Computed values

Task: estimate the GGA-PBE result for the (010) surface of marcasite-type FeP2 (Pnnm) (8.5 Å film) (remark: doubtful).
Answer: surface energy 1.70 J/m²

Task: estimate the GGA-PBE result for the (112̄0) facet of AuAg (P6̄m2) (7.3 Å film).
Answer: calculated band gap 0.00 eV

Task: estimate the PBE+D3(BJ) result for a two-dimensional (2D) nanosheet of niobium diselenide (P6₃/mmc) (3 layers).
Answer: work function 4.99 eV

Q: What does LDA give for the (112̄0) facet of ordered In₀.₂Ga₀.₈P (R3m) (5.9 Å film)?
A: The ionization potential is 5.41 eV.

Q: What does rigid-ion Morse (force field) give for ordered MgZnSi₀.₅Ge₀.₅O₄ (Imm2)?
A: The transverse speed of sound in a polycrystal is 4.327 km/s and the elastic Debye temperature is 669.1 K.

Q: What does LDA+SOC give for a two-dimensional (2D) nanosheet of BiSbTe₃ (R3m) (2 layers)?
A: The calculated band gap is 0.00 eV.

In the lab, C (Fd-3m) shows a = 3.567 Å (diamond, 298 K, natural specimen, X-ray diffraction) and a density of 3.514 g/cm³ (diamond, 293 K).
Task: estimate the GGA-PBE result for carbon (Fd3̄m).
Answer: lattice constant a 3.572 Å, density 3.502 g/cm³, mean distance to the nearest neighbour 1.547 Å and shortest distance between two atoms other than H 1.547 Å

Task: estimate the r2SCAN+rVV10 result for ordered Ga₀.₆Al₀.₄N (Cm).
Answer: hole mass (harmonic mean over directions) 0.514 m_e

Task: estimate the PET-OMAD-S (machine-learned potential) result for a neutral Al vacancy in MoAlB MAB phase (Cmcm) (30-atom cell, from the pure elements).
Answer: defect formation energy 1.31 eV

Task: estimate the GGA-PBEsol result for the (001) facet of rocksalt hafnium nitride (Fm3̄m) (11.3 Å film) (remark: doubtful: it includes the strain energy of another functional's geometry).
Answer: surface energy 1.81 J/m²

Q: What does GGA-PBE give for Bi substituting for Sn in SnSi2 (I-4m2) (1 in 10) (remark: doubtful: it includes the strain energy of another functional's geometry)?
A: The substitution energy is 1.11 eV.

Task: estimate the LDA (VWN) result for the (111) surface of TiAg3 (Pm-3m) (9.4 Å film) (remark: doubtful: it includes the strain energy of another functional's geometry).
Answer: surface energy 1.21 J/m²